[transition-state theory on r²SCAN+rVV10] clean Mo(110) surface, MoO2Cl2 adsorbed on a full inhibitor layer of butanethiol (bound by BuSH → C4H9S* + ½ H2; 5.9 per nm²), less one molecule per cell,, 10 Pa gas pressure, 1.54 nm² cell (remark: not checked against measurements; it binds more strongly between the inhibitors; the adsorbed precursor is ionized, so this holds only at about one per cell; with estimated vibrations): log10 of the equilibrium fractional coverage by the intact molecule, ignoring reactions (400 °C) = -5.3
[optB88-vdW//r²SCAN+rVV10] wurtzite-structure (B4) CoO(0001) with 5.7 bridging OH per nm², standing in for the native oxide of cobalt, reaction [C4H9O3P]* + HfCl4 → Cl* + [C4H9O3P]HfCl3* at a full inhibitor layer of butylphosphonic acid (bound by BuPO3H2 → PC4H10O3* + H*; 2.8 per nm²), less one molecule per cell,, 1.40 nm² of surface per supercell (remark: not checked against measurements; this method nearly closes the oxide's gap): reaction energy (from the separated reactants to the adsorbed products) = -2.18 eV
[ωB97M-V//r²SCAN+rVV10] a-SiO2 (4.1 OH/nm²), reaction O-H* + Ru(EtCp)2 → O-Ru(EtCp)* + EtCpH (Ru(EtCp)2 = bis(ethylcyclopentadienyl)ruthenium) at a full inhibitor layer of (dimethylamino)dimethyl(3,3,3-trifluoropropyl)silane (bound by SiMe2(C2H4CF3)(NMe2) + H* → SiC5H10F3* + C2H7N; 2.1 per nm²), 1.45 nm² of surface per supercell (remark: not checked against measurements; an unconfirmed saddle; one patch of a glass that a learned potential made; the slab has a lower form): transition-state energy (relative to the separated reactants) = 2.11 eV, activation barrier (from the adsorbed state) = 3.05 eV
[rev-vdW-DF2//r²SCAN+rVV10] clean Cu(111) surface, reaction [C6H6N]* + Si2Cl6 → Cl* + [C6H6N]Si(SiCl3)Cl2 at a full inhibitor layer of aniline (bound by aniline → C6H6N* + ½ H2; 5.4 per nm²), 1.48 nm² of surface per supercell (remark: not checked against measurements; a higher saddle may lie on the way; a surface atom is drawn up, over an unknown barrier; an inhibitor lifts off the surface, over an unknown barrier; an unconfirmed saddle): transition-state energy (relative to the separated reactants) = 1.22 eV, activation barrier (from the adsorbed state) = 1.56 eV
[RPBE//r²SCAN+rVV10] clean W(110) surface, reaction C8H20NSi* + H2 → SiMe2(nBu)(NMe2) + H* at a full inhibitor layer of butyl(dimethylamino)dimethylsilane (bound by SiMe2(nBu)(NMe2) → SiC8H20N* + ½ H2; 2.0 per nm²), 1.48 nm² of surface per supercell (remark: r2SCAN+rVV10 missed its lab check on layers' densities and losses): reaction energy (from the separated reactants to the adsorbed products) = -0.49 eV, reaction energy (from the separated reactants to the separated products) = -2.27 eV, desorption energy of the gaseous product = -1.78 eV
[transition-state theory on HSE06-D3(BJ)//r²SCAN+rVV10] a-Al2O3 (7.2 OH/nm²), reaction O-H* + RuO4 → O-RuO3(OH)*, 10 Pa gas pressure, 1.11 nm² cell (remark: r2SCAN+rVV10 missed its lab check on sticking probabilities; its electronic state is in doubt; one patch of a glass that a learned potential made; the slab has a lower form): log10 of the reverse rate constant in s⁻¹ (250 °C) = 5.7
[r²SCAN+rVV10] clean TiN(100), reaction Ru(tmm)(CO)3 → Ru(tmm)(CO)2* + CO* (Ru(tmm)(CO)3 = tricarbonyl(trimethylenemethane)ruthenium) at a full inhibitor layer of 1,3-dimethylimidazol-2-ylidene (bound by IMe → C5H7N2* + ½ H2; 3.4 per nm²), less one molecule per cell,, 1.78 nm² of surface per supercell (remark: an unconfirmed saddle; its electronic state is in doubt): Bader charge of the reacting Ti atom at the transition state = 1.85 e, Bader charge of the reacting Ru atom at the transition state = 0.72 e, Bader charge of the reacting C atom at the transition state = 0.95 e
[optB88-vdW//r²SCAN+rVV10] hydroxylated wurtzite ZnO(0001) (5.6 bridging OH/nm²), reaction O-[C3H9Si]* + MoO2Cl2 → O-MoOCl2(O[C3H9Si])* at a full inhibitor layer of (dimethylamino)trimethylsilane (bound by SiMe3(NMe2) + H* → SiC3H9* + C2H7N; 2.8 per nm²), 1.44 nm² of surface per supercell (remark: not checked against measurements; other bonds change too; the polar slab has an unscreened field; the top may be a constrained point on the way into the layer): transition-state energy (relative to the separated reactants) = 0.81 eV
[transition-state theory on r²SCAN+rVV10] native oxide of molybdenum, modeled as amorphous MoO3 with 4.1 OH per nm², reaction [C4H9S]* + Ru(tmm)(CO)3 → [C4H9S]Ru(tmm)(CO)2* + CO (Ru(tmm)(CO)3 = tricarbonyl(trimethylenemethane)ruthenium) at a full inhibitor layer of butanethiol (bound by BuSH + OH* → C4H9S* + H2O; 4.1 per nm²), 10 Pa gas pressure, 1.46 nm² cell (remark: not checked against measurements; from a constrained structure, not a true saddle; one patch of a glass that a learned potential made; with estimated vibrations): log10 of the net rate per site in s⁻¹, ignoring competing reactions (150 °C) = -20.3, log10 of the net rate per site in s⁻¹, ignoring competing reactions (250 °C) = -16.3, log10 of the net rate per site in s⁻¹, ignoring competing reactions (350 °C) = -13.6
[optB88-vdW//r²SCAN+rVV10] clean Ru(0001) surface, reaction Hf(NMe2)4 → C8H23HfN4* + H* (by C-H scission; Hf(NMe2)4 = tetrakis(dimethylamido)hafnium) at a full inhibitor layer of octylphosphonic acid (bound by OctPO3H2 → PC8H18O3* + ½ H2; 5.7 per nm²), 1.57 nm² of surface per supercell (remark: not checked against measurements; a structure isn't fully relaxed; a surface atom is drawn up, over an unknown barrier; from a constrained structure, not a true saddle): transition-state energy (relative to the separated reactants) = 8.81 eV, activation barrier (from the adsorbed state) = 9.62 eV, shift of the transition-state energy by the inhibitor (inhibited less uninhibited surface, each at its best site) = 11.54 eV
[RPBE//r²SCAN+rVV10] bare C54-phase TiSi2(001), reaction C5H7O2* + H2O → Hacac + OH* at a full inhibitor layer of acetylacetone (enol) (bound by Hacac → C5H7O2* + H*; 2.6 per nm²), 1.57 nm² of surface per supercell (remark: r2SCAN+rVV10 missed its lab check on layers' densities and losses; a structure isn't fully relaxed; the slab has a lower form): reaction energy (from the separated reactants to the adsorbed products) = 0.19 eV, desorption energy of the gaseous product = 0.15 eV
[RPBE//r²SCAN+rVV10] model ruthenium native oxide, disordered RuO2 on Ru(0001), OH density 3.8 per nm², dimethylbis(methylcyclopentadienyl)hafnium adsorbed, 1.57 nm² of surface per supercell (remark: not checked against measurements; its electronic state is in doubt; one patch of a glass that a learned potential made): molecular adsorption energy (negative if bound) = 0.98 eV
[optB88-vdW//r²SCAN+rVV10] amorphous HfO2 with 6.7 OH per nm², reaction O-H* + InCp → O-In* + CpH (InCp = (cyclopentadienyl)indium) at a full inhibitor layer of (dimethylamino)trimethylsilane (bound by SiMe3(NMe2) + H* → SiC3H9* + C2H7N; 2.5 per nm²), 1.19 nm² cell (remark: not checked against measurements; one patch of a glass that a learned potential made): transition-state energy (relative to the separated reactants) = 0.32 eV, activation barrier (from the adsorbed state) = 1.13 eV, shift of the transition-state energy by the inhibitor (inhibited less uninhibited surface, each at its best site) = 0.47 eV, reaction energy (from the separated reactants to the adsorbed products) = -0.62 eV, reaction energy (from the separated reactants to the separated products) = -0.03 eV
[r²SCAN+rVV10] clean Co(0001) surface, reaction Mo(cht)(CO)3 → Mo(cht)(CO)2* + CO* (Mo(cht)(CO)3 = tricarbonyl(cycloheptatriene)molybdenum), 0.84 nm² of surface per supercell: Mo-C distance at the transition state (a bond that the reaction breaks) = 2.63 Å, lower bound on the transition state's imaginary frequency = 127 cm-1, zero-point correction to the transition-state energy (relative to the separated reactants) = -0.07 eV
[transition-state theory on rev-vdW-DF2//r²SCAN+rVV10 (no better than guessing on published processes)] bare Ru(0001) versus hydroxylated monoclinic HfO2(-111), with 2.3 terminal OH and 2.3 bridging OH per nm², initial uptake of bis(cyclopentadienyl)ruthenium with no inhibitor, partial pressure of the precursor: 10 Pa (remark: this method missed its lab check on sticking probabilities; first steps on ideal surfaces, not a film's selectivity; the reference surface relaxed to a lower form; this approach missed its lab check on selectivity; uptake on Ru(0001) may be too high; uptake on crystalline HfO2 may be too high): log10 of the uptake rate on Ru(0001) over that on crystalline HfO2 (150 °C) = 18.8, log10 of the uptake rate on Ru(0001) over that on crystalline HfO2 (250 °C) = 16.0, log10 of the uptake rate on Ru(0001) over that on crystalline HfO2 (350 °C) = 14.1
[transition-state theory on rev-vdW-DF2//r²SCAN+rVV10] OH-terminated 4H-SiC(0001) (one OH per surface Si atom), (1-ethyl-1,4-cyclohexadiene)(ethylbenzene)ruthenium adsorbed, 10 Pa gas pressure, 0.98 nm² cell (remark: not checked against measurements; crowded by its periodic images; on the hexagonally stacked one of this polytype's two terraces): log10 of the equilibrium fractional coverage by the intact molecule, ignoring reactions (250 °C) = -7.6
[r²SCAN+rVV10] clean NiSi(010) (Pnma setting, b the shortest axis), reaction MoO2Cl2 → MoOCl2* + O* at a full inhibitor layer of butanethiol (bound by BuSH → C4H9S* + H*; 4.4 per nm²), less one molecule per cell,, 1.13 nm² of surface per supercell (remark: not checked against measurements; the reference layer relaxed to a lower form; the slab has a lower form): reaction energy (from the separated reactants to the adsorbed products) = -2.70 eV
[RPBE//r²SCAN+rVV10] bare cubic TaN(100), distorted, reaction Ru(EtCp)(NC4H4) → Ru(EtCp)* + NC4H4* (Ru(EtCp)(NC4H4) = (ethylcyclopentadienyl)(pyrrolyl)ruthenium), 1.54 nm² of surface per supercell (remark: r2SCAN+rVV10 missed its lab check on barriers; a higher saddle may lie on the way; a structure isn't fully relaxed; its electronic state is in doubt; the adsorbed molecule has a nearly broken bond; the ideal slab's distortion is peculiar to this cell): activation barrier (from the adsorbed state) = 0.28 eV
[rev-vdW-DF2//r²SCAN+rVV10] clean Pt(111) surface, reaction MoO2Cl2 → MoO2Cl* + Cl* at a full inhibitor layer of butylphosphonic acid (bound by BuPO3H2 → PC4H10O3* + ½ H2; 4.8 per nm²), less one molecule per cell,, 1.67 nm² of surface per supercell (remark: not checked against measurements; an unconfirmed saddle; the reference layer relaxed to a lower form): transition-state energy (relative to the separated reactants) = -0.70 eV, activation barrier (from the adsorbed state) = 0.75 eV, shift of the transition-state energy by the inhibitor (inhibited less uninhibited surface, each at its best site) = 0.39 eV
[transition-state theory on r²SCAN+rVV10] clean TiC(100), reaction C4H9S* → C4H8 + SH* at a full inhibitor layer of butanethiol (bound by BuSH → C4H9S* + H*; 2.5 per nm²), 1.21 nm² of surface per supercell (remark: this method missed its lab check on layers' densities and losses; the loss may only thin the layer): log10 of the net rate per site in s⁻¹, ignoring competing reactions (150 °C) = -1.5, log10 of the net rate per site in s⁻¹, ignoring competing reactions (250 °C) = 1.5, log10 of the net rate per site in s⁻¹, ignoring competing reactions (350 °C) = 3.6, log10 of the net rate per site in s⁻¹, ignoring competing reactions (450 °C) = 5.2
[transition-state theory on r²SCAN+rVV10] Cu2O(100) with 5.6 bridging OH per nm² (a model of copper's native oxide), carrying the product of Mo(cht)(CO)3 → Mo(cht)(CO)2* + CO, reaction Mo(cht)(CO)2* + H2 → Mo(cht)(CO)(H2)* + CO, 10 Pa gas pressure, 1.43 nm² cell (remark: not checked against measurements; an unconfirmed saddle; the adsorbed and transition states count from slightly different forms of the surface; with estimated vibrations): log10 of the prefactor of the reaction from the adsorbed state in s⁻¹ (250 °C) = 11.6, log10 of the rate constant of the reaction from the adsorbed state in s⁻¹ (250 °C) = 0.0
[optB88-vdW//r²SCAN+rVV10] bare NiAl(110), bis(ethylcyclopentadienyl)ruthenium adsorbed on a full inhibitor layer of aniline (bound by aniline → C6H6N* + ½ H2; 4.3 per nm²), less one molecule per cell,, 0.92 nm² cell (remark: not checked against measurements; crowded by its periodic images): molecular adsorption energy (negative if bound) = -1.08 eV
[rev-vdW-DF2//r²SCAN+rVV10] hydrogen-terminated silicon (110) surface with one H atom on each topmost Si, reaction Si-H* + Ge2H6 → Si-GeH3* + GeH4, 1.25 nm² of surface per supercell (remark: r2SCAN+rVV10 missed its lab check on barriers; a lower path may exist): activation barrier (from the adsorbed state) = 2.31 eV, transition-state energy (relative to the separated reactants) = 2.06 eV
[transition-state theory on r²SCAN+rVV10] OH-terminated hexagonal La2O3(0001) at a coverage of 10.0 OH nm⁻², reaction [C4H9S]* + Ru(EtCp)2 → EtCp* + [C4H9S]Ru(EtCp) (Ru(EtCp)2 = bis(ethylcyclopentadienyl)ruthenium) at a full inhibitor layer of butanethiol (bound by BuSH + OH* → C4H9S* + H2O; 5.8 per nm²), less one molecule per cell,, 10 Pa gas pressure, 1.20 nm² cell (remark: not checked against measurements; from a constrained structure, not a true saddle; other bonds change too; the final products' energy is unknown; the slab has a lower form; the surface has many forms, and lower ones may exist; with estimated vibrations): log10 of the net rate per site in s⁻¹, ignoring competing reactions (150 °C) = -68.0, log10 of the net rate per site in s⁻¹, ignoring competing reactions (250 °C) = -55.3, log10 of the net rate per site in s⁻¹, ignoring competing reactions (350 °C) = -46.7
[r²SCAN+rVV10] amorphous Si3N4 with 4.3 NH2 and 4.3 NH per nm², reaction N-H* + HfCl4 → N-HfCl3* + HCl at a full inhibitor layer of pinacolborane (bound by HBpin + H* → BC6H12O2* + H2; 1.7 per nm²), less one molecule per cell,, 1.16 nm² cell (remark: not checked against measurements; its edge-sharing tetrahedra may be unusually reactive; one patch of a glass that a learned potential made; the slab has a lower form): transition-state energy (relative to the separated reactants) = -1.22 eV, activation barrier (from the adsorbed state) = 0.83 eV, shift of the transition-state energy by the inhibitor (inhibited less uninhibited surface, each at its best site) = 0.06 eV, reaction energy (from the separated reactants to the adsorbed products) = -1.33 eV, reaction energy (from the separated reactants to the separated products) = -0.76 eV